Simulation summary

We ran r²SCAN on Pd_{Ir} in MgIrCuAl (space group No. 216) (site fraction 1/8) and found that its substitutional energy is 0.0 eV.